## NH$_2$/NH-terminated amorphous Si$_3$N$_4$ (4.3 NH$_2$/nm², 4.3 NH/nm²), reaction N-H* + HfCp2Cl2 → N-Hf(C5H5)2Cl* + HCl (HfCp2Cl2 = dichlorobis(cyclopentadienyl)hafnium) at a full inhibitor layer of acetylacetone (enol) (bound by Hacac + NH2* → C5H7O2* + NH3; 3.4 per nm²), less one molecule per cell,, 1.16 nm² periodic slab, gas held at 10 Pa
transition-state theory on r²SCAN+rVV10 results
remark: not checked against measurements; from a constrained structure, not a true saddle; its edge-sharing tetrahedra may be unusually reactive; one patch of a glass that a learned potential made; the products lie above the transition state; the slab has a lower form; with estimated vibrations
log10 of the net turnover frequency in s⁻¹ at 150 °C, neglecting competing reactions: -24.1
log10 of the net turnover frequency in s⁻¹ at 250 °C, neglecting competing reactions: -19.7
log10 of the net turnover frequency in s⁻¹ at 350 °C, neglecting competing reactions: -16.9